Calculated properties

## InPu2Br6 in P-31m, #162
r²SCAN+rVV10 results
volume: 37.3 Å³ per atom

## V2WMo in F-43m, #216
r2SCAN results
volume: 14.5 Å³ per atom

## AgPa2NbO8 in I-4
r2SCAN results
volume: 13.2 Å³ per atom

## ZnCrF5 in P21/c
r²SCAN+U results
volume: 12.1 Å³ per atom

## Fr2NaYCl6 in Fm-3m
r²SCAN+rVV10 results
volume: 30.6 Å³ per atom

## Ba3Au2In3 in Cmcm
r2SCAN results
volume: 32.5 Å³ per atom

## ZrCo4In in F-43m, #216
r2SCAN results
volume: 14.0 Å³ per atom

## Ra6TeS5 in C2/m, #12
r²SCAN+rVV10 results
volume: 37.5 Å³ per atom

## Sr2DyCu2GaO7 in Ima2, #46
r2SCAN results
volume: 12.9 Å³ per atom

## C10H14Cl4N4Zn in C2/c, #15
r²SCAN+rVV10 results
volume: 11.4 Å³ per atom

## CaAuGaAl in C2/m, #12
r2SCAN results
volume: 19.7 Å³ per atom

## BaIn7 in P4/mmm, #123
r2SCAN results
volume: 29.8 Å³ per atom